Calculated properties

| Compound | Space group | Case | Method | Work function [eV] |
|---|---|---|---|---|
| Pd-Pt-In compound PdPtIn₂ | Fm3̄m, #225 | (1 1 1)-oriented surface | r2SCAN+rVV10 | 4.51 |
| TbIr3B2 | P6/mmm | (20-21) surface | r2SCAN | 4.28 |
| Fe-Ga compound Fe₂Ga | I4/mmm, #139 | (1 0 3)-oriented surface | r2SCAN | 4.69 |
| TiZnGa2 | P4/mmm | (111) surface | r2SCAN+rVV10 | 4.63 |